Calculated properties

Formula  Symmetry  Case  Functional  Remark  Result
N on O's site in amorphous InGaZnO4 (cooled at 270 K/ps)  -  at an O site originally bonded to Ga at 1.89 Å, Zn at 2.04 Å, Zn at 2.04 Å, Zn at 2.10 Å, Fermi level at the conduction band minimum, against ½N2 and ½O2  HSE06  a learned potential made the glass; not checked against measurements, and a related check on crystals missed; one site in one model; may include the glass's own relaxation  defect formation energy E^f[X^q] for q = +1 5.39 eV; defect formation energy E^f[X^q] for q = -1 4.05 eV
α-cristobalite SiO2(101) with 4.9 F per nm²  -  ligand transfer F* + NbCl5 → Cl* + NbFCl4, which hands Cl to a top Si atom (originally bonded to 3 O and 1 F), 1.63 nm² cell  rev-vdW-DF2//r2SCAN+rVV10  r2SCAN+rVV10 missed its lab check on barriers; a higher saddle may lie on the way  activation energy Ea, referenced to the adsorbed state 1.04 eV; transition state energy with respect to the separated reactants 0.70 eV; backward barrier from the adsorbed product state 0.76 eV; maximum energy climb along the path through desorption, from any state to a later one 1.04 eV
gas-phase formation of Ir(NH2NH)F5 and HF from IrF6 and N2H4 by protonolysis  -  -  ωB97M-V//ωB97X-D3(BJ)  this method missed its lab check on activation energies; strong spin-orbit coupling is left out  enthalpy change from separated reactants to the quartet-path TS at 298 K -60.8 kJ mol⁻¹
EtCp adsorbed on Ru(0001)  -  -  r2SCAN+rVV10//rev-vdW-DF2  the same calculation in rev-vdW-DF2 missed its lab check  energy of formation from CH4(g) and H2(g) 5.09 eV
Mo(110) surface with a 1/2 ML (2×1) oxygen overlayer in threefold sites  -  C atom (bonded to H and 2 O) of intact adsorbed HCOOH, adsorbate coverage of 0.89 per nm²  RPBE ΔSCF on r2SCAN+rVV10 geometries  not checked against measurements; at best metastable, as a reacted form is lower  ΔBE(C 1s) vs. C bonded to H and 2 O in HCOOH(g) (adsorbate-free surface work function added) -3.30 eV
monoclinic HfO2  P21/c  pair made of nitrogen substituting for oxygen and magnesium substituting for hafnium, charge +2, spin 1/2, on the O site with 3 Hf at a mean 2.08 Å, about C1 symmetry, nucleus: O with 1 N at 1.31 Å and 2 Hf at 2.15 to 2.44 Å, 1.31 Å from the atom with the most spin  r2SCAN on HSE06 geometries  in a test radical the isotropic part was over 25% off the all-electron value  ¹⁷O isotropic hyperfine coupling constant -31.8 MHz; oxygen-17 anisotropic hyperfine constant b, defined by A∥ = a + 2b -36.2 MHz
2-atom In cluster adsorbed on H-passivated Si(100)-2×1, one H bonded to every dimer atom  -  lowest-energy geometry found, no chemical reaction with the support  rev-vdW-DF2  the same calculation in r2SCAN+rVV10 missed its lab check; rests on an intact structure that is metastable against reacting with the surface; the flat form isn't level  binding energy per atom relative to isolated adatoms (positive = bound) 0.23 eV; adatom detachment energy (one atom, final state an isolated adatom) 0.46 eV; mean adsorption energy per atom relative to free atoms (positive = exothermic) 1.33 eV
gas-phase reaction Zr(NMe2)3(OMe) → Zr(NMe2)2(OMe) + NMe2  -  -  a collision-limit estimate on PBE0-D3(BJ)  not checked against measurements  log10 of the upper-bound first-order rate constant (s⁻¹) in the high-pressure limit at 200 °C -18.6; log10 of the upper-bound first-order rate constant (s⁻¹) in the high-pressure limit at 300 °C -11.9; log10 of the upper-bound first-order rate constant (s⁻¹) in the high-pressure limit at 400 °C -7.1
amorphous phase of In-Ga-Zn-O with 3:1:2 cation stoichiometry  -  In atom (bonded to 5 O; 3.38 Å from the defect) at an O vacancy holding one H (charge -1; as H on metal; the missing O was bonded to 4 In; nearest metals In at 1.9 Å, In at 2.0 Å, In at 2.3 Å, In at 2.3 Å and Ga at 3.5 Å)  LAK on r2SCAN geometries  such values missed their lab check, which had only other elements; a learned potential made the glass; metals trap two of the electrons, and in HSE06 such forms are almost never as stable as charge +1  quadrupole coupling constant C_Q of ¹¹⁵In -149 MHz